Computed values

At the PET-MAD, on structures that it relaxed and DFT didn't level, Mn₂Co₈Ir₁₀B (0001) (R3̄m) (remark: on (0001), O next to B, H to B and Ir) shows a dissociation barrier of adsorbed H₂O (MLIP, on MLIP-relaxed structures) of 0.56 eV and a transition-state energy for H₂O dissociation (MLIP energies and geometries) of -0.45 eV.
According to PET-MAD, on structures that it relaxed and DFT didn't, the (10-14) surface of CaZrP2 (R-3m) (remark: on (10−14), O next to Zr, H to P and Zr) has a dissociation barrier of adsorbed H₂O (MLIP, on MLIP-relaxed structures) of 0.64 eV and a transition-state energy for H₂O dissociation (MLIP energies and geometries) of -0.05 eV.